Simulation summary

We ran r2SCAN+rVV10 on trigonal Al2CaGe2 (10-12) (space group P-3m1) and found that its surface energy σ is 0.99 J/m^2.
We ran r2SCAN on cubic Ag7Pt (111) (space group Fm-3m) and found that its surface energy σ is 1.02 J/m^2.
We ran r2SCAN on the (11-28) surface of Sr4Pd5Zn3 (space group P-6m2) and found that its surface energy σ is 0.83 J/m^2.
When hexagonal Hf3N4Na (0001) (space group P6_3/mmc) is calculated with PBEsol, the surface energy σ is 0.94 J/m^2.
We ran r2SCAN on hexagonal Ge4Rh6Sc (20-21) (space group P-6m2) and found that its surface energy σ is 1.65 J/m^2.
When tetragonal BaP2Sn2 (110) (space group P4_2mc) is calculated with r2SCAN (remark: may be polar), the surface energy σ is 0.54 J/m^2.
When the (010) surface of Cs4P2Se9 (space group C2/c) is calculated with r2SCAN+rVV10, the surface energy σ is 0.22 J/m^2.
When cubic MoTa2Ti (331) (space group F-43m) is calculated with r2SCAN, the surface energy σ is 2.56 J/m^2.